PdAuPb$_8$ (C222) was studied in PET-OMAD-S (machine-learned potential), where its frequency of the lowest Γ-point optical mode (negative values denote imaginary frequencies) equals 24.87 cm-1.
Within DFT-PBE, zinc blende GaAs (+0.8% [110] uniaxial strain) is found to have a frequency of the lowest Γ-point optical mode (negative values denote imaginary frequencies) of 247.8 cm-1.
Within GFN1-xTB (tight binding), Ga$_7$BP$_8$ (Pm) (with the lattice vectors of Ga$_7$BAs$_8$) is found to have a frequency of the lowest Γ-point optical mode (negative values denote imaginary frequencies) of 75.51 cm-1.
Within SevenNet-l3i5 (machine-learned potential), Zn2SeTe (P3m1) (+3% uniaxial strain along [0001], other dimensions held) is found to have a frequency of the lowest Γ-point optical mode (negative values denote imaginary frequencies) of 49.95 cm-1.
Within DFT-PBE, a 2D sheet of CaPb$_3$I$_8$ (under an in-plane biaxial strain of +0.75%) is found to have a frequency of the lowest Γ-point optical mode (negative values denote imaginary frequencies) of 23.09 cm-1.
Within DFT-PBE, Mg2CdZnSe4 (Pm) (+2% uniaxial strain along [100]) is found to have a frequency of the lowest Γ-point optical mode (negative values denote imaginary frequencies) of 43.09 cm-1.
Within EAM (force field), h-TiAl$_2$ (-1.2% (001) biaxial strain) is found to have a frequency of the lowest Γ-point optical mode (negative values denote imaginary frequencies) of 208.8 cm-1.
Within SevenNet-l3i5 (machine-learned potential), ZnSn$_2$CuO$_4$ (P4mm) is found to have a frequency of the lowest Γ-point optical mode (negative values denote imaginary frequencies) of 37.96 cm-1.
Within DFT (LDA), rock-salt TiN (Fm-3m) (-4.5% biaxial strain in the (001) plane, other dimensions held) is found to have a frequency of the lowest Γ-point optical mode (negative values denote imaginary frequencies) of 543.3 cm-1.
Within PBE+D3(BJ), K8SeO3 (Pm-3m) is found to have a frequency of the lowest Γ-point optical mode (negative values denote imaginary frequencies) of -41.55 cm-1.
Within BLYP, rock salt ScS (+1.5% (110) biaxial strain, out-of-plane dimension fixed) is found to have a frequency of the lowest Γ-point optical mode (negative values denote imaginary frequencies) of 240.2 cm-1.
Sr$_2$PbZrO$_6$ (Fm$\bar{3}$m) was studied in DFT-r2SCAN, where its frequency of the lowest Γ-point optical mode (negative values denote imaginary frequencies) equals -186.5 cm-1.
antifluorite Rb$_2$S (Fm$\bar{3}$m) was studied in MACE-MPA-0 (machine-learned potential), where its frequency of the lowest Γ-point optical mode (negative values denote imaginary frequencies) equals 76.18 cm-1.
Within MACE-MPA-0 (machine-learned potential), TaNiSi (F$\bar{4}$3m) is found to have a frequency of the lowest Γ-point optical mode (negative values denote imaginary frequencies) of 189.8 cm-1.
MoSSe (P$\bar{6}$m2) (at 1 GPa) was studied in PET-OMAD-S+D3(BJ) (machine-learned potential), where its frequency of the lowest Γ-point optical mode (negative values denote imaginary frequencies) equals 39.54 cm-1.
Re$_2$HgGa (P4/mmm) was studied in PET-OMat-S (machine-learned potential), where its frequency of the lowest Γ-point optical mode (negative values denote imaginary frequencies) equals 73.62 cm-1.